DFT results

DFT-r2SCAN predicts that Zr2PbN [P63/mmc] has a volume of 17.9 Å³/atom.
r²SCAN+rVV10 predicts that SrZn [#62] has a volume of 30.8 Å³/atom.